At the r2SCAN + defect scattering theory level, C at an interstitial site (C_i) in Al3Ni2 (P-3m1) (remark: not checked against measurements) shows an isotropic average of the dilute-limit defect resistivity per at.% of 29.2 μΩ cm per at.%, a dρ_0,a/dc (c → 0) of 23.4 μΩ cm per at.% and a dilute-limit defect resistivity per at.% for current along c of 40.9 μΩ cm per at.%.